Simulation summary

With PBEsol, we obtain for the (10-10) surface of Cs2LiCrBr6 (P-3m1) (6.4 Å film) a surface energy γ of 0.1 J m-2. With PBEsol, we obtain for the (010) surface of VHf3NbC5 (Imm2) (6.7 Å film) a surface energy γ of 1.7 J m-2. With PET-OMat-S (machine-learned potential), we obtain for the (10-10) surface of NiCu (P63/mmc) (6.4 Å film) a surface energy γ of 1.9 J m-2. With LDA, we obtain for the (0001) surface of Ti3W4 (R-3m) (19.0 Å film) (remark: doubtful: it includes the strain energy of another functional's geometry) a surface energy γ of 3.4 J m-2. Calculations on the (010) surface of V5Mn6Ge (Cmmm) (12.0 Å film) with PBEsol (remark: doubtful) yield a surface energy γ of 3.6 J m-2. With PBEsol, we obtain for the (010) surface of TiAlNb2C4 (C2/m) (7.7 Å film) a surface energy γ of 3.4 J m-2. Calculations on the (11-20) surface of La2CuZnSi2 (P-6m2) (6.2 Å film) with PBEsol yield a surface energy γ of 1.4 J m-2. With HSE06, we obtain for the (001) surface of VPtB (Cmcm) (4.4 Å film) (remark: doubtful: it includes the strain energy of another functional's geometry) a surface energy γ of 3.0 J m-2. With GAM, we obtain for the (100) surface of Hf2Zr2CN (Cmmm) (15.1 Å film) (remark: doubtful: it includes the strain energy of another functional's geometry) a surface energy γ of 2.3 J m-2. With HSE06, we obtain for the (010) surface of Na6CdGe2 (C2/m) (5.2 Å film) (remark: doubtful: it includes the strain energy of another functional's geometry) a surface energy γ of 0.3 J m-2. With MACE-MPA-0 (machine-learned potential), we obtain for the (11-20) surface of BaRu2O6 (P-31m) (7.9 Å film) a surface energy γ of 0.6 J m-2. With r2SCAN, we obtain for the (100) surface of Zn6S5Te (C2) (17.4 Å film) a surface energy γ of 0.5 J m-2.